With PBEsol (partly with r²SCAN force constants) + T-matrix and Boltzmann transport, we obtain for Pb on Mg's site in MgO [Fm-3m] (neutral, 1e20 defects/cm³) (remark: the same calculation in r2SCAN missed its lab check) a mean phonon-defect scattering rate (2 THz) of 19 ns⁻¹, a mean phonon-defect scattering rate (3 THz) of 670 ns⁻¹, a mean phonon-defect scattering rate (4 THz) of 84 ns⁻¹, a mean phonon-defect scattering rate (6 THz) of 70 ns⁻¹, a mean phonon-defect scattering rate (8 THz) of 130 ns⁻¹ and a mean phonon-defect scattering rate (12 THz) of 210 ns⁻¹.
With ωB97M-V/SMD//B3LYP-D4, we obtain for HF/HCl-induced Si–O scission in Si(OH)2F-OSiH3 (a cluster mimicking SiO2) in aqueous medium (associative mechanism, 3 additional explicit waters, preformed etchant complex at 1 mol/L) (remark: this method missed its lab check) a Gibbs energy barrier at 25 °C (largest rise from the reactants or any minimum reached first) of 44.6 kJ/mol and a log10 of the Eyring rate per bond in s⁻¹ (25 °C, 1 mol/L of preassociated etchant) of 5.0.
With r²SCAN, we obtain for an O atom (bonded to 1 In and 3 Zn; 2.89 Å from the defect) at interstitial H (charge -1; as a hydroxyl; nearest metals Zn at 2.3 Å, Zn at 2.3 Å, Zn at 2.6 Å, Zn at 2.7 Å and Zn at 2.9 Å) in a-InZnO (In:Zn = 1:5) (remark: such values missed their lab check; a learned potential made the glass; it may ionize in a larger cell; metals trap two of the electrons, and in HSE06 such forms are almost never as stable as charge +1; the sign means little, as η is near 1) a quadrupole coupling C_Q of ¹⁷O of -1.30 MHz and a field-gradient asymmetry η of 0.96.
With harmonic transition-state theory on RPBE//rev-vdW-DF2, we obtain for CH3CH* + O* -> CH2CH* + OH* on Ru (10-11) a log10 of the forward rate constant in s⁻¹ (200 °C, per site at unit coverages) of -2.0, a log10 of the forward rate constant in s⁻¹ (300 °C, per site at unit coverages) of 0.5, a log10 of the forward rate constant in s⁻¹ (400 °C, per site at unit coverages) of 2.3 and a log10 of the backward rate constant in s⁻¹ (300 °C, per site at unit coverages) of 5.5.
Calculations on the reaction Si-F + HCl → Si-Cl + HF of one molecule with one Si-F bond in fluorinated silicate glass (SiOF) containing 7 at.% F (Si36F8O68 cell) (for a single 1.58 Å bond judged typical, the attacked silicon binding fluorine at 1.58 Å and three oxygen atoms at 1.60, 1.60 and 1.63 Å, the leaving fluorine binding 1 Si) with r²SCAN+rVV10 (remark: the glass is a bond-switching model) yield a zero-point correction to the energy of the molecule beside the bond before it reacts (relative to the free gas and the empty glass) of 0.05 eV, a zero-point correction to the transition-state energy (relative to the free gas and the empty glass) of 0.00 eV and a zero-point correction to the reaction energy (from the free gas and the empty glass, with the by-product removed to the gas) of 0.04 eV.
Calculations on an In atom (neighbours O at 2.07, 2.16, 2.20, 2.24, 2.24 and 2.49 Å; nearest metal Zn at 2.89 Å; 3.56 Å from the defect) at interstitial H (charge 0; as H on metal; nearest metals Zn at 1.8 Å, Zn at 1.8 Å, In at 3.6 Å, In at 3.6 Å and Zn at 3.6 Å) in a-InZnO (In:Zn = 1:1) with LAK on r²SCAN geometries (remark: a learned potential made the glass; this form is never the stable one in HSE06) yield a net s spin on the atom (in its PAW sphere) of -0.001 electrons, a net p spin on the atom (in its PAW sphere) of -0.001 electrons and a net d spin on the atom (in its PAW sphere) of 0.000 electrons.
With r²SCAN molecular dynamics, we obtain for one impact of a neutral 25 eV Ar atom on Si(100)-(2×1), with one Br on each dimer atom (incident along the normal, on a line that passes 0.53 Å from Si 2.5 Å below the top and 1.39 Å from Si 3.8 Å below the top, slab at 0 K, depths below the host's highest atom, negative above it) (remark: one trajectory, not a mean) a kinetic energy of the slab (at 37.9 fs) of 0.74 eV, a kinetic energy of the slab (at 44.1 fs) of 0.86 eV, a kinetic energy of the slab (at 64.2 fs) of 5.45 eV, a kinetic energy of the slab (at 86.2 fs) of 13.19 eV, a kinetic energy of the slab (at 239.2 fs) of 7.65 eV and a kinetic energy of the slab (at 356.8 fs) of 5.33 eV.
Calculations on the Al-terminated θ-CuAl2(110) / 7 atomic planes of N-terminated rock-salt TaN(111) / Al-terminated θ-CuAl2(110) junction (stack listed bottom to top, 3:7:3 surface unit cells, maximum strain 2.1%, twist between close-packed rows of successive crystals 17° then 17°) with PBEsol + Landauer transport (remark: the same calculation in r2SCAN missed its lab check on sharp joins of pure metals; an idealized interface; may not be converged) yield a specific resistance of 7.74 fΩ m², a mean electron reflection probability of 87.6 % and a Landauer conductance per area of 0.1133 ×10¹⁵ S/m².
Calculations on the etch step *Al + *F → AlF(g) (the Al is an adatom, and takes F from the terrace) on Al(111) bearing 0.9 terrace F per nm² (surface area of 1.10 nm² per cell) with transition-state theory on r²SCAN+rVV10 (remark: not checked against measurements; a higher saddle may lie on the way; the products lie above the transition state) yield a log10 of the rate constant of crossing the barrier in s⁻¹ (25 °C) of 11.6, a log10 of the rate constant of crossing the barrier in s⁻¹ (250 °C) of 11.9 and a log10 of the rate constant of crossing the barrier in s⁻¹ (600 °C) of 12.1.
Calculations on boron at an interstitial site in Ni (at the energy minimum of the migration path) with GGA-PBEsol (remark: the same calculation in RPBE missed its lab check) yield a relaxation volume of 8.1 Å³.
Calculations on Be,O-codoped wurtzite Al0.75Sc0.25N with 4.17% of the cation sites occupied by Be and 4.17% of the anion sites by O (zero pressure, single Al34Sc12Be2N46O2 SQS realization, uniform (no nucleation or domain walls) switching through the layered hexagonal structure) with r²SCAN+rVV10 (remark: this method missed its lab check; real films switch at far lower fields) yield an intrinsic coercive field from the path's steepest slope (forward) of 16.9 MV/cm and an intrinsic coercive field from the path's steepest slope (backward) of 16.6 MV/cm.
With r²SCAN+rVV10, we obtain for a wurtzite Al0.67Sc0.33N (0001) film sandwiched between short-circuited SrO-terminated SrRuO3(001) electrodes (8 cation planes thick, ordered alloy with zigzag chains of the rarer cation, cubic perovskite SrRuO3 strained to fit the film, abrupt single-domain model, polarity named as it started, planes counted from the interface that the polarization points away from) (remark: not checked against measurements; the electrode is strained by up to 6.2%; the film didn't stay uniform, so its phase and any polarization are only the starting ones; an electrode reconstructed) an out-of-plane polar cation-anion offset in cation plane 1 of 0.33 Å, an out-of-plane polar cation-anion offset in cation plane 2 of 0.32 Å, an out-of-plane polar cation-anion offset in cation plane 3 of 0.33 Å, an out-of-plane polar cation-anion offset in cation plane 4 of 0.33 Å, an out-of-plane polar cation-anion offset in cation plane 5 of 0.33 Å and an out-of-plane polar cation-anion offset in cation plane 6 of 0.33 Å.
Calculations on a C atom (in C9H24HfN3; bonded to 3 H and N; one of 3 alike) of the adsorbed product of the step O-H* + Hf(NEtMe)4 → O-Hf(NEtMe)3* + HNEtMe on OH-terminated amorphous SiO2 (4.1 OH nm⁻²) (coverage = 0.69/nm2) with r²SCAN+rVV10 (remark: one small patch, and a learned potential made the glass; the surface is metastable, as it has a lower form; the product may have lower forms) yield a shortest bond length C-H of 1.09 Å, a longest bond length C-H of 1.10 Å, a bond length C-N of 1.45 Å and a height above the adsorbate-free surface's top heavy atom of 4.1 Å.
With PBEsol on rescaled r²SCAN geometries, we obtain for a free-standing 0.61 nm thick (100) film of Al3Sc [#221] (3-atomic-layer slab, Al termination on both surfaces, ordered F overlayer adsorbed on the upper one at a coverage of 6 atoms/nm², 300 K, current ∥ [011]) (remark: not checked against measurements) a ballistic conductance per width (Fermi level shifted by -0.2 eV) of 4.12 G₀/nm, a ballistic conductance per width (Fermi level shifted by -0.1 eV) of 4.40 G₀/nm, a ballistic conductance per width (Fermi level shifted by +0.1 eV) of 5.80 G₀/nm and a ballistic conductance per width (Fermi level shifted by +0.2 eV) of 5.77 G₀/nm.
Calculations on the formation of the HfI⁺/O⁻ ion pair in electron collisions with free HfOI molecules with CCSD(T)//ωB97X-D3(BJ) (remark: not checked against measurements) yield a thermochemical threshold energy at 0 K of 13.09 eV.
With transition-state theory on rev-vdW-DF2//r²SCAN+rVV10, we obtain for the reaction HfCl4 → HfCl3* + Cl* at a full inhibitor layer of (dimethylamino)trimethylsilane (bound by SiMe3(NMe2) → SiC5H14N* + ½ H2; 1.8 per nm²) on bare Pt(111) (1.67 nm² cell, gas at 10 Pa) (remark: not checked against measurements; from a constrained structure, not a true saddle; the inhibitors move aside, over an unknown barrier; the top may be a constrained point on the way into the layer; with estimated vibrations) a Arrhenius activation energy of the reaction from the adsorbed state (250 °C) of 0.44 eV, a log10 of the rate constant of the reaction from the adsorbed state in s⁻¹ (250 °C) of 7.9, a log10 of the reverse rate constant in s⁻¹ (250 °C) of 3.4 and a log10 of the forward rate per site in s⁻¹, ignoring the reverse reaction (250 °C) of -1.7.